Calculated properties

formula, case, functional, remark, result
clean Co(0001) surface, "surface Co atom (bonded to 9 Co, and to F of the adsorbate; level with the adsorbate-free surface's top heavy atom; one of 6 alike) beside reacted ClF3 (split into Cl (on Co) and 3 × F (on Co)), coverage 1.19 per nm²", r²SCAN on r²SCAN+rVV10 geometries, other products may be lower, "Bader atomic charge q(Co) in the electronic ground state 0.20 e; Bader atomic charge q(Co) in the core-hole final state, hole charge counted 0.06 e; ground-state local spin moment of Co 1.96 Bohr magnetons; local spin magnetic moment on Co in the core-hole state 0.61 Bohr magnetons; spread of the Co 2p3/2 initial-state shifts across like atoms (highest minus lowest) 0.06 eV"
adsorbate-free (111) surface of CoSi2 with Si/Co/Si as its top three atomic layers, "surface Co atom (bonded to 7 Si, and to Ge of the adsorbate; 0.4 Å below the adsorbate-free surface's top heavy atom) beside reacted GeCl4 (split into Cl3Ge (on Co and Si) and Cl (on Co and Si)), coverage 0.91 per nm²", r²SCAN on r²SCAN+rVV10 geometries, other products may be lower, "Bader atomic charge q(Co) in the electronic ground state -0.94 e; Bader atomic charge q(Co) in the core-hole final state, hole charge counted -0.67 e"